First-principles data

Y₂IrSi₂ (yttrium iridium silicide), (100)-oriented film, around 13 Å in thickness, indices relative to the ordered structure's axes, outermost Y exchanged for Lu / r²SCAN / N(E) within ~0.2 eV of E_F: 0.556 states/eV per atom